| Compound | Case | Method | Remark | Result |
|---|---|---|---|---|
| TiN (100), bare | reaction Co(CO)3(NO) → O* + C3CoNO3* at a full inhibitor layer of butanethiol (bound by BuSH → C4H9S* + ½ H2; 5.6 per nm²), simulation cell cross-section 1.78 nm² | rev-vdW-DF2//r2SCAN+rVV10 | not checked against measurements; a higher saddle may lie on the way; an unconfirmed saddle; its electronic state is in doubt; the inhibitors move aside, over an unknown barrier; the reference layer relaxed to a lower form | activation barrier (from the adsorbed state) 2.94 eV |
| amorphous HfO₂ (6.7 OH/nm²) after the reaction Ru(dmbd)(CO)₃ → Ru(dmbd)(CO)₂* + CO | reaction Ru(dmbd)(CO)2* + H2 → Ru(dmbd)(CO)(H2)* + CO, simulation cell cross-section 1.19 nm² | ωB97M-V//r2SCAN+rVV10 | not checked against measurements; one patch of a glass that a learned potential made; the ligand could probably leave far faster unaided; the precursor's own reaction is doubtful | activation barrier (from the adsorbed state) 1.62 eV; transition-state energy (relative to the separated reactants) 1.49 eV |